hybrid DFT (HSE06) run on an N vacancy near the interface of Al2O3 on Al0.25Ga0.75N(0001), 6.1 Å into the Al0.25Ga0.75N from interface 2, the N face, (000-1), of Al0.25Ga0.75N against Al2O3, at a site bonded to 4 Ga (remark: one site in one model; a metastable level; this method missed its lab check) finished: vertical level above valence band of Al0.25Ga0.75N (charge 0 to -1) = 4.14 eV, relaxation energy after the vertical transition (charge 0 to -1) = 0.79 eV, vertical level above valence band of Al0.25Ga0.75N (charge -1 to 0) = 2.53 eV, relaxation energy after the vertical transition (charge -1 to 0) = 0.82 eV, mass-weighted displacement ΔQ between the charge states (0/-1) = 2.9 amu^½ Å